crystal & space group & system & theory & remark & result & observed \\
\hline
zirconium titanium telluride ZrTiTe2 & P-6m2 & superlattice with 1/1 periodicity & r2SCAN & - & density of electronic states g(E) within roughly 0.4 eV on either side of the Fermi level 0.366 states/eV per atom & - \\
Ga2Co2Mn2TiZr & P-4m2 & superlattice with 2/2 periodicity & PBEsol & - & density of electronic states g(E) within roughly 0.4 eV on either side of the Fermi level 1.049 states/eV per atom; spin polarization near the Fermi level -59.86 %; highest spin magnetic moment among all atomic sites 1.090 μB & - \\
vanadium tungsten boride VWB2 & Imm2 & - & SCAN & doubtful: it includes the strain energy of another functional's geometry & E_f 0.10 eV atom⁻¹ & - \\
beta-cristobalite-type GeO2 & I-42d & - & HSE06 & - & ρ_calc 3.497 g/cm^3; length of lattice vector c 7.583 Å & GeO2 (phase not stated): density 4.228 g/cm³ (298 K) \\
molybdenum tungsten nitride MoWN4 & P-6m2 & superlattice with 1/1 periodicity & AK13 & - & conduction-band effective mass 0.94 mₑ & - \\
barium lead titanium oxide BaPbTi2O6 & P4mm & superlattice with 1/1 periodicity & r2SCAN & - & threshold energy for strong absorption (10 per micrometer) 3.381 eV; reflectance R at λ = 589 nm 20.93 %; index of refraction at 589 nm 2.687; extinction coefficient k at 589 nm 0.000; index of refraction at 193 nm 2.454; extinction coefficient k at 193 nm 1.524 & - \\
Ba-Au-Ga-Sn compound Ba2Au2GaSn & P21/c & superlattice with 2/2 periodicity & HSE06 & - & cell volume per atom 27.7 Å³/atom & - \\
LaPtGe2 & Cmcm & - & AM05 & doubtful: it includes the strain energy of another functional's geometry & E_f -0.93 eV atom⁻¹ & - \\
Mn2VSi & F-43m & - & HSE03 & doubtful & density of electronic states g(E) within roughly 0.4 eV on either side of the Fermi level 0.281 states/eV per atom; spin polarization near the Fermi level -76.95 %; highest spin magnetic moment among all atomic sites 3.554 μB & - \\
NbSe2H & R3m & - & rVV10 & - & stiffness matrix element C33 50.37 GPa; stiffness matrix element C44 12.27 GPa; highest zone-center phonon frequency of the computed cell 1167 cm-1; Hill-averaged Poisson ratio 0.257 & - \\
zinc hafnium tin oxide Zn2HfSnO6 & R3 & superlattice with 1/1 periodicity & r2SCAN & - & cell volume per atom 11.4 Å³/atom & - \\
Ti-Hf-Al compound Ti6HfAl & P-3m1 & superlattice with 2/2 periodicity & vdW-DF3-opt1 & doubtful: it includes the strain energy of another functional's geometry & E_f -0.10 eV atom⁻¹ & - \\
Ir2TeSeF2 & P3m1 & 1 + 1 superlattice & PET-MAD-S 1.6+D3(BJ) (machine-learned potential) & - & stiffness matrix element C44 18.89 GPa; Hill-averaged Poisson ratio 0.300 & - \\
zirconium aluminum carbide Zr3AlC & Pm-3m & - & HSE06 & doubtful: it includes the strain energy of another functional's geometry & E_f -0.64 eV atom⁻¹ & - \\
iridium tin sulfide IrSnS & P21/c & - & r2SCAN+SOC & - & cell volume per atom 18.9 Å³/atom & - \\
lanthanum scandium aluminum oxide LaScAl2O6 & P4/mmm & superlattice with 1/1 periodicity & MACE-MPA-0 (machine-learned potential) & - & E_f -3.23 eV atom⁻¹ & - \\
Pd3In & Pm-3m & - & PBEsol & - & cell volume per atom 15.6 Å³/atom & - \\
CrB-type YGe & Cmcm & - & HSEsol+SOC & - & cell volume per atom 22.0 Å³/atom & - \\
Ba-Pd-Ag-Bi compound BaPdAgBi2 & P4/nmm & - & r2SCAN & - & cell volume per atom 27.8 Å³/atom & - \\
Ti-Al-Sn compound Ti6AlSn & P-6m2 & superlattice with 1/1 periodicity & r2SCAN & - & cell volume per atom 17.2 Å³/atom & - \\
Ir-Co-Ni compound Ir2Co3Ni3 & Pmm2 & superlattice with 1/1 periodicity & r2SCAN & - & cell volume per atom 11.8 Å³/atom & - \\
nickel indium antimonide Ni4InSb & F-43m & - & WC & doubtful: the average over energy may be far from the value at the Fermi level itself, and can even change the other way & density of electronic states g(E) within roughly 0.4 eV on either side of the Fermi level 0.821 states/eV per atom & - \\
Sr-Cu-Bi compound Sr2CuBi & Fm-3m & - & HSE06 & - & E_f -0.57 eV atom⁻¹ & - \\
In2As2TeSSe4 & P3m1 & 1 + 1 superlattice & r2SCAN+rVV10 & - & ρ_calc 5.700 g/cm^3; mean NN distance 2.686 Å; lattice parameter along the a axis 3.905 Å; length of lattice vector c 18.86 Å; mean S–neighbor distance (6 nearest neighbors) 2.797 Å; mean Te–neighbor distance (6 nearest neighbors) 3.007 Å & - \\